Task: estimate the PBEsol result for a neutral Pd-on-S antisite defect (next to 1 Ag and 3 V) in V2PdAgS4 [P-3m1] (32-atom supercell).
Answer: density of states within about 0.4 eV of the Fermi energy 0.421 states/eV per atom